Simulation summary

formula & space group & case & method & shortest Br-V interatomic distance [Å] & shortest Br-Si interatomic distance [Å] & distance from Br to the nearest ideal Si lattice site (vacant) [Å] & jump length λ of the bromine atom [Å] \\
\hline
VSi$_{2}$ (vanadium disilicide) & P6$_{2}$22, No. 180 & migration of the bromine interstitial, kick-out configuration with Br in place of Si at the energy minimum, taken at the highest saddle for 3D migration, with 2 V and 6 Si around Br and host Si away from the lattice positions & r2SCAN & 2.21 & 2.26 & 1.54 & 1.10 \\